Q: What does SG4 give for Ag substituting for Cu in SrNiCuSi (P-6m2) (1 in 8) (remark: doubtful: it includes the strain energy of another functional's geometry)?
A: The energy of substitution is 0.5 eV.

Q: What does vdW-DF2 give for As substituting for Te (next to 4 Cd) in Cd3Hg2Te5 (Cm) (1 in 15) (remark: doubtful: it includes the strain energy of another functional's geometry)?
A: The energy of substitution is 1.3 eV.

Task: estimate the r2SCAN+SOC result for a Sn substitutional on Ga in tetragonal LaRu2Ga2B (P4/mmm) (substitution level 1/8) (remark: doubtful: it includes the strain energy of another functional's geometry).
Answer: energy of substitution 0.5 eV

Task: estimate the DFT-PBEsol result for Lu substituting for Sn in α-SnO (P4/nmm) (1 in 16) (remark: doubtful: it includes the strain energy of another functional's geometry).
Answer: energy of substitution -3.2 eV